Crystal  Space group  Case  Method  Result
Sr3LaGe4O12  Im-3m  -  r²SCAN, from the optical spectrum  intraband plasma frequency 3.41 eV
Co4Zn9  I-43m  (110) slab  r2SCAN meta-GGA  surface energy σ 1.33 J/m²